La2PdAgGe2 [P-6m2], (11-20) surface, 8.8 Å film | HSE06 hybrid DFT | workfunction 3.94 eV
Ga2Se5 [I4/m] | DFT (PBEsol) | effective mass of electrons 0.19 m0
MnPdP [P4/nmm], (100) surface, 3.6 Å film | DFT (PBEsol) | net magnetic moment μ 1.17 Bohr magnetons per atom
Ni₅Pt₄Ir [P4/mmm, No. 123] | r2SCAN meta-GGA | a-axis lattice constant 2.694 Å | c 17.93 Å | ρ_calc 16.16 g/cm^3 | ⟨d_NN⟩ 2.605 Å | smallest interatomic separation 2.582 Å
Zn₄Cu₄Ca [I4/m, No. 87], (101) face, 11.4 Å film | HSE06 hybrid DFT | workfunction 4.04 eV
HgZn2Te3 [I-4m2], (100) surface, 6.6 Å film | HSE12 | calculated band-gap energy 2.24 eV
Al₂InNiIr₂Ti₃ [Amm2, No. 38], neutral Ti vacancy (V_Ti) (site 1 of 2), 27-atom cell, from the pure elements | PET-OMat-S (machine-learned potential) | formation energy 2.81 eV
ordered Ta₀.₅Nb₀.₅ [Fd-3m, No. 227], Hf atom occupying a Nb lattice site (Hf_Nb), 1 in 16 | SOGGA | substitution energy 0.27 eV
FeHfScMg [P4mm, No. 99] | PBEsol+DMFT | calculated band-gap energy 0.00 eV
HfTa2MoC4 [C2/m], (010) surface, 6.3 Å film | rMS-RPBEl (remark: doubtful: it includes the strain energy of another functional's geometry) | surface energy per unit area 3.04 J m⁻²
Al₂ZnPdSc₄ [R-3m, No. 166], neutral antisite Zn on the Sc sublattice (Zn_Sc) (next to 4 Al, 3 Pd and 1 Zn), 32-atom cell, from the pure elements | DFT (PBEsol) | formation energy 0.68 eV
Au₄La [I4/mmm, No. 139], (001) face, 7.2 Å film | r2SCAN meta-GGA | ⟨d_NN⟩ 2.777 Å | film thickness measured between the outermost atomic centers 4.829 Å | smallest interatomic separation 2.692 Å